DFT results

Compound; Case; Method; Remark; Transition level above valence band of 4H-SiC (0/-2) [eV]
interstitial O near the interface of SiO2 on 4H-SiC(11-20); 3.5 Å into the amorphous SiO2 from interface 1, bonded to 1 O + 1 Si at charge +1, bonded to 2 Si at charge -2; HISS; "one site in one model; not converged with the cell's size; its depth differs with its charge; the same calculation in HSE06 missed its lab check"; 1.35